According to transition-state theory on r2SCAN+rVV10, one triplet O2 molecule in amorphous ZrO2 (at one cell's bottleneck, centred 0.95 Å from the nearest atom of the undisturbed glass, closest contact O to Zr 2.18 Å) (remark: not checked against measurements; a learned potential made the glass; bonds of the glass change; the search can miss sites where the gas takes an electron or reacts; for the intact gas, which may also react with the glass; the gas reacts beyond the saddle; a structure isn't fully relaxed; the gas is partly an ion, which semilocal DFT favours; some of the gas's spin passes to the glass; the top is approximate, as no saddle converged; uncertain by an order of magnitude or more; a real film may be far more permeable) has a log10 of that cell's dilute-gas permeability in mol/(m s Pa) at 25 °C of -68.2, a log10 of that cell's dilute-gas permeability in mol/(m s Pa) at 200 °C of -49.0 and a log10 of that cell's dilute-gas permeability in mol/(m s Pa) at 400 °C of -39.2.